Computed values

[DFT-PBEsol] bare Ru(0001), band of the symmetric W-F stretch of F bonded to W (one mode per cell) at the reacting site before the step WF4* → WF3* + F* (earlier: WF6 dissociates at its bond to F, then the fragment gives F to the face), 1.0 nm² cell: mean length of the stretching bonds = 1.846 Å
[r2SCAN+rVV10] densified amorphous SiO2, reaction Si-O + HCl → Si-Cl + H-O of one molecule with one Si-O bond, at one 1.65 Å bond picked for a low product, with the attacked Si bonded to 4 O, and the leaving O to 2 Si at an angle of 123° to the bond, with the molecule beside it, before it reacts (remark: the glass is a bond-switching model): Bader charge of the attacked Si = 3.26 e, Bader charge of the leaving O = -1.63 e, Bader charge of the molecule's Cl = -0.32 e, Bader charge of the transferred H = 0.32 e
[LAK ΔSCF on r2SCAN geometries] amorphous Ga-Zn oxide (Ga:Zn = 1:1), Zn atom (neighbours O at 1.87, 1.92, 2.02 and 2.08 Å; nearest metal Zn at 2.69 Å; 2.59 Å from the defect) at interstitial H (charge +1; as a hydroxyl; nearest metals Zn at 2.3 Å, Zn at 2.4 Å, Zn at 2.4 Å, Zn at 2.6 Å and Ga at 3.6 Å) (remark: not checked against measurements; a learned potential made the glass; without the cell's charged background, about 0.2 eV higher per unit of positive charge): core-level Zn 2p binding-energy shift (relative to its element's mean in the defect-free film) = 0.00 eV
[DFT-r2SCAN] wurtzite AlN (P63mc), Co on Al's site, net spin 3 μB at charge -1 and 2 μB at charge -2 (remark: a real capture probably passes through an excited state; such barriers missed their lab check, and real ones can be far lower): classical capture barrier from the configuration-coordinate curves (electron capture at charge -1) = 0.08 eV, Marcus capture barrier (electron capture at charge -1) = 0.08 eV
[rev-vdW-DF2//r2SCAN+rVV10] 4H-SiC(0001):H (1 ML H on the top Si layer) after substitution of 9.2 H nm⁻² by I, 0.98 nm² surface cell (remark: a rebuilt layer, which a real surface needn't reach; on the hexagonally stacked one of this polytype's two terraces; r2SCAN+rVV10 missed its lab check on level shifts): shift of the vacuum level from the unmodified surface (against the potential deep in the slab) = 0.68 eV
[harmonic transition-state theory on rev-vdW-DF2] reaction Ti(N(CH3)2)2Cl* → Ti(N(CH3)2)Cl* + N(CH3)2* on Si/Ti-terminated Ti5Si3(0001) (remark: this method missed its lab check on barriers; the program warned about an electronic state): log10 of the forward rate constant in s⁻¹ (200 °C) = 7.5, log10 of the forward rate constant in s⁻¹ (300 °C) = 8.5, log10 of the forward rate constant in s⁻¹ (400 °C) = 9.2, log10 of the backward rate constant in s⁻¹ (300 °C, per site at unit coverages) = 7.6
[DFT-r2SCAN] AlP (F-43m) with Mg on 1.56% of the Al sites (3.8×10²⁰ cm⁻³), periodic array of neutral dopants, at the undoped r2SCAN lattice, no spin-orbit coupling (remark: not checked against measurements): Fermi level below the valence band edge (undoped host with as many holes in rigid bands) = 0.080 eV, density of states at the Fermi level (undoped host with as many holes in rigid bands) = 6.9e+21 per eV per cm³
[LAK on r2SCAN geometries] a-InGaZnO4 (low density, 5.53 g/cc), Zn atom (bonded to 4 O; to 5 O without the defect; 3.27 Å from the defect) at an O vacancy with one H 2.6 Å away (charge -1; as H on metal; the missing O was bonded to 2 In and 1 Zn; the metals nearest to the vacant site are In at 1.5 Å, In at 1.9 Å, Zn at 3.3 Å, Zn at 3.4 Å and Zn at 3.5 Å) (remark: such values missed their lab check; a learned potential made the glass; the structure isn't a minimum in HSE06; metals trap two of the electrons, and in HSE06 such forms are almost never as stable as charge +1; the sign means little, as η is near 1): quadrupole coupling C_Q of ⁶⁷Zn = -30.4 MHz